Simulation summary

zinc-blende BN, vacancy–silicon defect pair (V_B–Si_B), charge +1, spin 3/2, about Cs symmetry, nucleus: N with 3 B at 1.52 to 1.53 Å, 2.85 Å from the atom with the most spin, mean of 2 alike; r2SCAN on HSE06 geometries; ¹⁴N NQCC: 2.62 MHz; Voronoi spin population of the atom: 0.664 electrons
wurtzite AlN, aluminum-site platinum, charge -2, spin 1/2, about C1 symmetry, nucleus: N with 4 Al at 1.88 to 1.91 Å, 3.21 Å from the atom with the most spin; r2SCAN on HSE06 geometries (remark: the sign means little, as η is near 1); ¹⁴N NQCC: 0.15 MHz